DFT-LDA gives a neutral Pd-on-Te antisite (4-fold site) in Pd3Te8 in R-3 (33-atom cell, Pd-rich) (remark: doubtful: it includes the strain energy of another functional's geometry) an E_f of 0.76 eV.
DFT (PBEsol) gives Pt substituting for Ir in Zr2V3Ir in R-3m (12.5% Pt) (remark: doubtful: the average over energy may be far from the value at the Fermi level itself, and can even change the other way) a DOS near EF (about ±0.4 eV) of 0.902 states/eV per atom.
DFT (PBEsol) predicts that orthorhombic KTlHgSnTe4 in I222 has a ΔEf of -0.38 eV/atom.
HSEsol gives the (100) surface of SrCuZn3 in Cmcm (6.0 Å film) a computed E_gap of 0.00 eV.